First-principles data

An In atom (bonded to Cl, and to Si of the surface) of intact adsorbed InCl3 on bare (010) surface of NiSi (space group Pnma, b < a and b < c) (areal coverage of 0.89 per square nanometer) was studied in r²SCAN ΔSCF on r²SCAN+rVV10 geometries (remark: its lab check passed, but had no case like this; the thin slab distorts; the surface is metastable, as it has a lower form; partly dissociated, with a bond stretched by over 18%; its calibration, in a metal, may not carry over; at best metastable, as a reacted form is lower), where its In 3d5/2 core-level binding energy relative to E_F (calibrated against one experimental peak) equals 444.42 eV. A surface In atom (bonded to 5 O, and to F of the adsorbate; 1.7 Å below the adsorbate-free surface's top heavy atom) beside reacted HF (split into F (on In) and H (on O)) on hydroxylated (111) surface of bixbyite-type In₂O₃ with a bridging OH coverage of 3.4 nm⁻² (areal coverage of 0.56 per square nanometer) was studied in HSE06 ΔSCF on r²SCAN+rVV10 geometries (remark: its lab check passed, but had no case like this; its calibration, in a metal, may not carry over; other products may be lower), where its binding energy E_b of the indium 3d5/2 level with respect to the vacuum level of the surface without adsorbates (calibrated to one measured line) equals 448.72 eV. An In atom (in C2H6In; bonded to 2 C, and to As of the surface) of the adsorbed product of the step InMe3 → InMe2* + Me* on bare, unpassivated (110) InAs (areal coverage of 0.64 per square nanometer) was studied in HSE06 ΔSCF on r²SCAN+rVV10 geometries (remark: its lab check passed, but had no case like this; its calibration, in a metal, may not carry over; the product may have lower forms), where its binding energy E_b of the indium 3d5/2 level with respect to the vacuum level of the surface without adsorbates (calibrated to one measured line) equals 449.61 eV.